DFT results

Task: estimate the r2SCAN result for Cr₂CuB₂ (space group I4̄m2).
Answer: largest site-resolved magnetic moment 1.79 μ_B, magnetization 0.00 T, absolute DOS spin polarization at E_F 0.00 % and E(lowest non-FM order) − E(FM) -89 meV per magnetic atom

Q: What does r2SCAN give for ordered MgSe₀.₅S₀.₅ (space group Pmmn)?
A: The enthalpy of formation is -1.54 eV/atom.

Task: estimate the r2SCAN+D4 result for Ge₂Sb₄Te₃ (space group P3̄m1).
Answer: net magnetic moment μ 0.00 μB per atom

Q: What does r2SCAN give for HfTi₂TaNbC₅ (space group Cm)?
A: The average volume per atom is 11.0 A^3/atom.

Q: What does r2SCAN+rVV10 give for Li₂Tl₃AgIn₆Se₁₂ (space group Cm)?
A: The enthalpy of formation is -0.72 eV/atom.

Task: estimate the r2SCAN result for LuMg₂Rh₂ (space group I4/mmm).
Answer: bulk modulus 90 GPa

Task: estimate the r2SCAN result for Ho₃Pt₂ (space group P4/mbm) (remark: 4f levels left out).
Answer: calculated energy band gap 0.00 eV

Q: What does PBEsol give for La₄YON₄ (space group C2/m)?
A: The elastic shear modulus is 76 GPa and the E-modulus is 193 GPa.

Task: estimate the r2SCAN+rVV10 result for indium monotelluride (space group R3̄m).
Answer: elastic shear modulus 13 GPa and E-modulus 33 GPa

Task: estimate the r2SCAN+U result for Mg₃FeO₄ (space group Pm3̄m).
Answer: enthalpy of formation -2.63 eV/atom

Q: What does r2SCAN give for ScMo₂N₃(112̄3) surface (space group R32)?
A: The surface energy is 2.57 J/m².

Task: estimate the r2SCAN result for platinum dioxide (space group Pa3̄).
Answer: elastic shear modulus 148 GPa and E-modulus 378 GPa

Q: What does r2SCAN give for Hf4GeB6 (space group P-6m2)?
A: The density is 11.19 g/cc, the cohesive energy (E_coh) is 7.01 eV/atom and the DOS at E_F is 0.141 per eV per atom.

Task: estimate the HSE06 result for Rb₂GdScO₄ (space group Pbcn).
Answer: calculated direct band gap 5.12 eV and calculated band gap with SOC 5.09 eV

Q: What does r2SCAN give for CsNiCuAs2 (space group P4/nmm)?
A: The density is 5.72 g/cc, the signed distance to the hull of all other phases (positive above) is 67 meV atom⁻¹, the cohesive energy (E_coh) is 3.33 eV/atom and the DOS at E_F is 0.58 per eV per atom.

Q: What does r2SCAN+U give for La₂CoHfO₆ (space group C2/m)?
A: The density is 7.66 g/cc and the signed distance to the hull of all other phases (positive above) is 22 meV atom⁻¹.